formula	case	functional	remark	⁶⁹Ga isotropic hyperfine coupling [MHz]	Ga-69 dipolar hyperfine constant A$_{dip}$ (A∥ = A$_{iso}$ + 2A_dip) [MHz]
wurtzite GaN	indium–iron complex (InGa–FeGa), charge +1, spin 2, about Cs symmetry, nucleus: Ga with 4 N at 1.93 to 1.99 Å, 3.16 Å from the atom with the most spin, mean of 2 alike	PBEsol on HSE06 geometries	the isotropic part lacks core polarization	12.1	1.35